GGA-PBEsol predicts that a neutral antimony antisite on the arsenic site (Sb_{As}) in Al4AsSb3 (Cm, #8) (supercell size: 32 atoms, reference: pure elements) has a ΔEf of 0.52 eV.
DFT-LDA gives a neutral In vacancy (site 2 of 4) in In4Ga3P6As (Cm) (28-atom cell, from the pure elements) (remark: doubtful: it includes the strain energy of another functional's geometry) a ΔEf of 4.29 eV.
GGA-PBE gives neutral interstitial phosphorus (P_{i}) in Al2NP (R3m, #160) (supercell size: 28 atoms, reference: pure elements) a ΔEf of 1.93 eV.
PBE+D3(BJ) gives a neutral tungsten antisite on the molybdenum site (W_{Mo}) in WMoS4 (R3m, #160) (supercell size: 24 atoms, reference: pure elements) a ΔEf of 0.16 eV.
GGA-PBE gives a neutral arsenic vacancy (V_{As}) in gallium arsenide (I-4m2, #119) (32-atom supercell at -3% equibiaxial strain parallel to (001), As-rich growth conditions) (remark: doubtful: it includes the strain energy of another functional's geometry) a ΔEf of 2.09 eV.
rSCAN gives a neutral aluminum vacancy (V_{Al}) (next to 1 As and 3 P) in Al2PAs (R3m, #160) (biaxially strained by -1% in the (0001) plane ({111} in cubic notation), cell of 28 atoms, elemental reference states) (remark: doubtful: it includes the strain energy of another functional's geometry) a ΔEf of 5.53 eV.
GGA-PBEsol predicts that a neutral lanthanum antisite on the aluminum site (La_{Al}) in LaAlSi (I4_1md, #109) (supercell size: 30 atoms, reference: pure elements) has a ΔEf of 2.45 eV.
SevenNet-0 (machine-learned potential) gives a neutral zirconium antisite on the titanium site (Zr_{Ti}) in ZrTi3N4 (Pm-3m, #221) (supercell size: 32 atoms, reference: pure elements) a ΔEf of 0.32 eV.
r2SCAN+rVV10 predicts that a neutral magnesium vacancy (V_{Mg}) in MgCdSnSiO6 (R3, #146) (supercell size: 70 atoms, reference: pure elements) (remark: doubtful: it includes the strain energy of another functional's geometry) has a ΔEf of 9.02 eV.
rev-vdW-DF2 gives a neutral tin vacancy (V_{Sn}) in SnGeO2 (P4/nmm, #129) (supercell size: 32 atoms, reference: pure elements) a ΔEf of 3.15 eV.
GGA-PBEsol gives a neutral nitrogen vacancy (V_{N}) in Hf2Zr2C3N (R-3m, #166) (supercell size: 32 atoms, reference: pure elements) a ΔEf of 3.50 eV.
GGA-PBE gives a neutral zirconium vacancy (V_{Zr}) (14-fold site) in Zr2TiPtSi4 (Pm, #6) (supercell size: 32 atoms, reference: pure elements) a ΔEf of 3.20 eV.
r²SCAN gives a neutral Si vacancy in PtPdSi (F-43m) (24-atom cell, from the pure elements) a ΔEf of 1.97 eV.
GGA-PBE predicts that a neutral silicon vacancy (V_{Si}) (site 2 of 3) in Ge3Si5 (C2/c, #15) (32-atom simulation cell, Si-rich chemical potentials) has a ΔEf of 3.00 eV.
DFT-LDA predicts that a neutral Ga vacancy in ZnGa2S2Se2 (Cmm2) (28-atom cell, from the pure elements) has a ΔEf of 3.86 eV.
PET-MAD-S 1.6 (machine-learned potential) predicts that a neutral Se vacancy (site 2 of 3) in TaMoSSe3 (P3m1) (24-atom cell, from the pure elements) (remark: doubtful: it includes the strain energy of another functional's geometry) has a ΔEf of 2.80 eV.